[LDA] Ga3PAs2 [P3m1]: computed electronic band gap = 0.63 eV